[HSE06+D3] indium selenide chloride (InSeCl) [Pnnm, No. 58]: magnetization M = 0.0 μB/atom
[r2SCAN] LiNiGa [P-3m1]: density = 6.22 g/cm^3, formation energy ΔEcp relative to the most competing phases = 7 meV atom⁻¹, energy of cohesion = 3.37 eV/atom, DOS at EF = 0.38 per eV per atom
[HSE06] BiILa₄O₄ [P4/mmm, No. 123]: calculated band gap Eg = 0.0 eV
[r2SCAN] Co2As [Amm2]: density = 8.81 g/cm^3, formation energy ΔEcp relative to the most competing phases = 136 meV atom⁻¹, energy of cohesion = 4.11 eV/atom, DOS at EF = 0.60 per eV per atom; vs observed: Co2As (phase not stated): density 8.28 g/cm³